HSE06 predicts that an O vacancy with added F near the interface of amorphous La2O3 on amorphous SiO2 (1.8 Å into the amorphous La2O3 from interface 1) (remark: one site in one model; includes a wider rearrangement of the stack; involves a charge at which the stack's own anions bond to each other; an unsure charge correction; this method missed its lab check) has an Et − Ev (+3/+1), a-La2O3 of 1.44 eV.